Calculated properties

r2SCAN+rVV10 shifted to the HSE06 gap predicts that HBr phase III (Cmc21) has a refractive index at long wavelengths of 1.71, an electronic permittivity of 2.93, a refractive index at 589 nm of 1.74, a birefringence at long wavelengths of 0.204, a birefringence at 589 nm of 0.220 and a Abbe number of 37.
r2SCAN meta-GGA predicts that ordered NiIn0.5Ga2.5 (Immm) has a states at the Fermi level of 0.32 per eV per atom.